In experiments on Sb2Te3 (phase not stated), the band gap is 0.3 eV (thermal gap, slowly crystallized samples; zero gap also reported). With HSE06+D3, we obtain for orthorhombic Sb2Te3 (antimony telluride) (Pnma, no. 62) a computed E_gap of 0.6 eV. Calculations on N on the O site in two-layer pseudowollastonite (calcium metasilicate) (C2/c, no. 15) with r2SCAN, against HSE06's band edges yield a donor transition level below the conduction band minimum of 4.78 eV, an acceptor ionisation energy (EA − EV) of 2.28 eV and a depth of the deepest energy level introduced by nitrogen of 2.28 eV. Calculations on a H interstitial defect in hexagonal VW2C3 (P63/mmc, no. 194) with DFT (r2SCAN) yield a H–host binding energy for a single guest atom of -1.14 eV, a ΔV on adding one H atom of 2.7 Å³ and a change in total magnetic moment of the cell on adding one H atom of 0.48 μB. With DFT (r2SCAN), we obtain for monoclinic Ni3Al4O9 (C2/m, no. 12) a maximum magnetic moment on an individual atom of 1.60 μB, a volume magnetization μ0M of 0.00 T and an energetic preference for ferromagnetism over the lowest-lying alternative ordering of -109 meV per magnetic atom.